Calculated properties

Within r²SCAN, Ni2PdSb6 in P-31m is found to have a n(Sb 5p) per atom summed over filled states of 3.3 and an occupied Sb 5p band centre relative to EF of -3.31 eV.
Within HSE, C12H14FeN4O6 in P-1 is found to have a calculated Eg of 1.78 eV.
Within r²SCAN+U+rVV10 shifted to the HSE06 gap, RbKV2Br8 in R-3 is found to have a n(E ⊥ c) at 589 nm of 1.84 and a refractive index at 589 nm for light polarized along c of 1.83.
Within r²SCAN+U, EuFe2Br8 in C2/m is found to have a Néel temperature TN of 46 K, a mean-field estimate of the ordering temperature of 84 K, a Curie–Weiss θ of -92 K, a bandwidth of spin-wave excitations of 8.9 meV, a max. magnon speed of 3.5 km/s and a smallest spin wave velocity of 2.1 km/s.
Within GW (G₀W₀@r²SCAN), PbSe3 in P2_1/m is found to have a calculated minimum direct energy gap of 0.67 eV, a quasi-particle pole strength at the valence band top of 0.74 and a Z factor at the conduction band edge of 0.73.
Within r²SCAN+rVV10, KNa3Tl2I6 in C2/m is found to have an E_form of -1.25 eV/atom.
Within r²SCAN, Y2MoCoSi2C in Cm is found to have an average volume of yttrium atoms by Bader partitioning of 14.9 Å^3, an average volume of molybdenum atoms by Bader partitioning of 17.4 Å^3, an average volume of cobalt atoms by Bader partitioning of 14.1 Å^3, an average volume of silicon atoms by Bader partitioning of 20.4 Å^3 and an average volume of carbon atoms by Bader partitioning of 13.6 Å^3.
Within r²SCAN, SrPt2In2 in C2/m is found to have a C11 of 101 GPa, a C12 of 52.7 GPa, a C13 of 54.0 GPa, a C22 of 113 GPa, a C23 of 72.2 GPa and a C33 of 121 GPa.